DFT results

Task: estimate the r2SCAN result for Mg6SnO8 (space group Fm-3m).
Answer: CBM effective mass 0.36 m0

Task: estimate the PBEsol result for GaSiO₃ (space group P3̄1m).
Answer: CBM effective mass 0.39 m0

Task: estimate the PBEsol result for Li₂LaAgI₆ (space group P3̄m1).
Answer: CBM effective mass 2.48 m0

Task: estimate the WC result for CdZn₄S₂Te₃ (space group R3m).
Answer: CBM effective mass 0.10 m0

Task: estimate the rSCAN result for BaSnZr2O6 (space group Imm2).
Answer: CBM effective mass 0.66 m0

Q: What does PBEsol give for MgZn₃S₂SeTe (space group Pm)?
A: The CBM effective mass is 0.13 m0.

Q: What does r2SCAN give for PbZn₃Se₃Te (space group R3m) (remark: doubtful: the gap is so narrow that the bands may be inverted)?
A: The CBM effective mass is 0.61 m0.

Task: estimate the TASK result for Mg₃PCl₃ (space group Pm3̄m).
Answer: CBM effective mass 0.40 m0

Q: What does WC give for Cs₂PtF₄Cl₂ (space group I4/mmm)?
A: The CBM effective mass is 0.71 m0.

Task: estimate the r2SCAN result for In₆AlP₇ (space group R3m).
Answer: CBM effective mass 0.10 m0

Task: estimate the OFR2 result for MgBi₄O₈ (space group P1̄).
Answer: CBM effective mass 0.63 m0

Task: estimate the PBEsol result for CdZnGeS₄ (space group I4̄).
Answer: CBM effective mass 0.20 m0

Task: estimate the LDA result for barium molybdate(VI) (space group Cmcm).
Answer: CBM effective mass 1.30 m0

Task: estimate the r2SCAN result for CsBrF2 (space group P63/mmc).
Answer: CBM effective mass 1.26 m0

Task: estimate the r²SCAN+D3(BJ)-ATM result for BaMgLa2O5 (space group Immm).
Answer: CBM effective mass 0.85 m0

Task: estimate the r²SCAN+D3(BJ) result for barium disulfide (space group I4/mmm).
Answer: CBM effective mass 0.48 m0